Calculated properties

Formula; System; Method; Remark; Result
amorphous gallium zinc oxide with an atomic Ga:Zn ratio of 2:1; "O atom (bonded to 3 Ga; 3.95 Å from the defect) at an O vacancy holding two H (charge +2; as one H on metal and a hydroxyl; the missing O was bonded to 2 Ga and 1 Zn; nearest metals Zn at 1.7 Å, Ga at 1.8 Å, Ga at 3.1 Å, Ga at 3.3 Å and Ga at 3.3 Å)"; LAK on r²SCAN geometries; "such values missed their lab check; a learned potential made the glass; includes a lasting rearrangement of the glass"; ¹⁷O quadrupole coupling constant (C_Q) 4.91 MHz
low-density amorphous structure of InGaZnO4 at 5.24 grams per cubic centimetre; "O atom (bonded to 2 Ga and 1 Zn; 2.87 Å from the defect) at an O vacancy with one H 2.5 Å away (charge -1; as H on metal; the missing O was bonded to 2 In and 2 Zn; the metals nearest to the vacant site are In at 1.7 Å, Zn at 1.8 Å, In at 2.1 Å, Zn at 2.3 Å and Ga at 3.4 Å)"; r²SCAN; "such values missed their lab check; a learned potential made the glass; it may ionize in a larger cell; metals trap two of the electrons, and in HSE06 such forms are almost never as stable as charge +1"; "¹⁷O quadrupole coupling constant (C_Q) 4.98 MHz; ηQ 0.40"
amorphous indium zinc oxide with an atomic In:Zn ratio of 1:2; "O atom (bonded to 2 In and 2 Zn; 2.73 Å from the defect) at an O vacancy (charge 0; the missing O was bonded to 1 In and 3 Zn; nearest metals Zn at 1.5 Å, Zn at 1.7 Å, Zn at 1.8 Å, In at 2.8 Å and In at 2.9 Å)"; LAK on r²SCAN geometries; "such values missed their lab check; a learned potential made the glass"; ¹⁷O quadrupole coupling constant (C_Q) 2.07 MHz
amorphous mixed oxide of indium, gallium and zinc in the atomic proportions 10:1:1; "O atom (bonded to 3 In and 1 Zn; 3.26 Å from the defect) at an O vacancy holding one H (charge -1; as H on metal; the missing O was bonded to 2 In and 1 Ga; nearest metals In at 1.6 Å, In at 2.1 Å, Ga at 2.4 Å, Zn at 3.6 Å and In at 3.9 Å)"; LAK on r²SCAN geometries; "such values missed their lab check; a learned potential made the glass; it may ionize in a larger cell; metals trap two of the electrons, and in HSE06 such forms are almost never as stable as charge +1"; ¹⁷O quadrupole coupling constant (C_Q) 2.08 MHz
amorphous indium zinc oxide with an atomic In:Zn ratio of 2:1; "O atom (bonded to 3 In and 1 Zn; 3.42 Å from the defect) at an O vacancy (charge 0; the missing O was bonded to 4 In; nearest metals In at 2.0 Å, In at 2.0 Å, In at 2.5 Å, In at 2.6 Å and In at 3.3 Å)"; r²SCAN; "such values missed their lab check; a learned potential made the glass; it may ionize in a larger cell; includes a lasting rearrangement of the glass"; "¹⁷O quadrupole coupling constant (C_Q) 2.43 MHz; ηQ 0.68"
amorphous In-Ga-Zn oxide (In:Ga:Zn = 1:1:4); "O atom (bonded to 3 Zn; 2.98 Å from the defect) at an O vacancy with one H 2.9 Å away (charge -1; as H on metal; the missing O was bonded to 4 Zn; the metals nearest to the vacant site are Zn at 1.1 Å, Zn at 1.6 Å, Zn at 2.2 Å, Zn at 3.2 Å and Zn at 3.3 Å)"; r²SCAN; "such values missed their lab check; a learned potential made the glass; metals trap two of the electrons, and in HSE06 such forms are almost never as stable as charge +1; includes a lasting rearrangement of the glass"; "¹⁷O quadrupole coupling constant (C_Q) 4.38 MHz; ηQ 0.72"
amorphous mixed oxide of indium, gallium and zinc in the atomic proportions 1:2:1; "O atom (bonded to 2 In and 2 Ga; to 1 In and 2 Ga without the defect; 3.38 Å from the defect) at an O vacancy (charge +2; the missing O was bonded to 1 In, 1 Ga and 1 Zn; nearest metals Ga at 1.9 Å, Zn at 2.1 Å, In at 3.0 Å, In at 3.1 Å and In at 3.4 Å)"; r²SCAN; "such values missed their lab check; a learned potential made the glass; the structure isn't a minimum in HSE06; includes a lasting rearrangement of the glass"; "¹⁷O quadrupole coupling constant (C_Q) 3.12 MHz; ηQ 0.34"
amorphous gallium zinc oxide with an atomic Ga:Zn ratio of 1:5; "O atom (bonded to 1 Ga and 2 Zn; 3.53 Å from the defect) at an O vacancy holding one H (charge -1; as H on metal; the missing O was bonded to 2 Ga and 1 Zn; nearest metals Ga at 1.4 Å, Ga at 1.6 Å, Zn at 1.7 Å, Zn at 3.2 Å and Zn at 3.3 Å)"; r²SCAN; "such values missed their lab check; a learned potential made the glass; it may ionize in a larger cell; metals trap two of the electrons, and in HSE06 such forms are almost never as stable as charge +1"; "¹⁷O quadrupole coupling constant (C_Q) 5.26 MHz; ηQ 0.28"
amorphous mixed oxide of indium, gallium and zinc in the atomic proportions 2:1:2; "O atom (bonded to 2 In, 1 Ga and 1 Zn; 3.59 Å from the defect) at an O vacancy (charge +2; the missing O was bonded to 2 In, 1 Ga and 1 Zn; nearest metals Ga at 1.6 Å, Zn at 2.1 Å, In at 2.6 Å, In at 2.8 Å and Zn at 3.4 Å)"; r²SCAN; "such values missed their lab check; a learned potential made the glass"; "¹⁷O quadrupole coupling constant (C_Q) 2.58 MHz; ηQ 0.52"
amorphous In-Ga oxide (In:Ga = 1:1); O atom (bonded to 2 In and 1 Ga at 1.83 to 2.11 Å), defect-free, quenched sample 8; r²SCAN; "such values missed their lab check; a learned potential made the glass"; "¹⁷O quadrupole coupling constant (C_Q) 5.48 MHz; ηQ 0.19"
amorphous mixed oxide of indium, gallium and zinc in the atomic proportions 1:3:2; "O atom (bonded to 1 In, 1 Ga and 1 Zn; 2.81 Å from the defect) at interstitial H (charge +1; as a hydroxyl; nearest metals Zn at 2.2 Å, Zn at 2.4 Å, In at 2.6 Å, Zn at 2.6 Å and Ga at 2.9 Å)"; HSE06 on r²SCAN geometries; "such values missed their lab check; a learned potential made the glass"; ¹⁷O quadrupole coupling constant (C_Q) 5.19 MHz
amorphous In-Ga-Zn oxide (In:Ga:Zn = 1:4:1); "O atom (bonded to 3 Ga and 1 Zn; 3.46 Å from the defect) at interstitial H (charge -1; as a hydroxyl; nearest metals Ga at 2.4 Å, In at 2.4 Å, Ga at 2.5 Å, Zn at 2.6 Å and Ga at 2.7 Å)"; LAK on r²SCAN geometries; "such values missed their lab check; a learned potential made the glass; metals trap two of the electrons, and in HSE06 such forms are almost never as stable as charge +1"; ¹⁷O quadrupole coupling constant (C_Q) -3.38 MHz
amorphous mixed oxide of indium, gallium and zinc in the atomic proportions 2:1:3; "O atom (bonded to 1 In and 2 Zn; to 1 In and 3 Zn without the defect; 3.12 Å from the defect) at an O vacancy holding one H (charge -1; as H on metal; the missing O was bonded to 3 In and 1 Zn; nearest metals In at 2.0 Å, Zn at 2.4 Å, In at 2.4 Å, In at 2.5 Å and Zn at 2.9 Å)"; LAK on r²SCAN geometries; "such values missed their lab check; a learned potential made the glass; metals trap two of the electrons, and in HSE06 such forms are almost never as stable as charge +1; includes a lasting rearrangement of the glass"; ¹⁷O quadrupole coupling constant (C_Q) -3.34 MHz
amorphous Ga-Zn oxide (Ga:Zn = 1:1); O atom (bonded to 1 Ga and 3 Zn at 1.85 to 2.38 Å), defect-free, quenched sample 8; HSE06 on r²SCAN geometries; "such values missed their lab check; a learned potential made the glass; the sign means little, as η is near 1"; ¹⁷O quadrupole coupling constant (C_Q) 2.36 MHz
amorphous indium zinc oxide with an atomic In:Zn ratio of 1:5; "O atom (bonded to 2 In and 2 Zn; 3.48 Å from the defect) at interstitial H (charge -1; as H on metal; nearest metals Zn at 1.7 Å, Zn at 1.7 Å, Zn at 2.1 Å, Zn at 2.6 Å and In at 3.1 Å)"; LAK on r²SCAN geometries; "such values missed their lab check; a learned potential made the glass; usually not the lowest form at this charge"; ¹⁷O quadrupole coupling constant (C_Q) 2.58 MHz
amorphous mixed oxide of indium, gallium and zinc in the atomic proportions 2:3:1; "O atom (bonded to 1 In, 1 Ga and 1 Zn; 3.01 Å from the defect) at an O vacancy with one H 3.9 Å away (charge -1; as H on metal; the missing O was bonded to 1 In, 2 Ga and 1 Zn; the metals nearest to the vacant site are Zn at 1.5 Å, Ga at 1.8 Å, Ga at 2.1 Å, Zn at 2.6 Å and In at 3.6 Å)"; HSE06 on r²SCAN geometries; "such values missed their lab check; a learned potential made the glass; metals trap two of the electrons, and in HSE06 such forms are almost never as stable as charge +1; the sign means little, as η is near 1"; ¹⁷O quadrupole coupling constant (C_Q) 4.62 MHz